DFT results

Cu6Ge4Si6P12S (I-43m, No. 217)
functional: HSE06
theoretical electronic band gap: 1.5 eV

Ga15RhSn8O40 (P1)
functional: r²SCANh
theoretical electronic band gap: 2.4 eV

Sc5AsSe4 (Immm, No. 71)
functional: HSE06
theoretical electronic band gap: 0.0 eV

Pt6CuPb (Fm-3m, No. 225)
functional: r²SCAN+rVV10
theoretical electronic band gap: 0.0 eV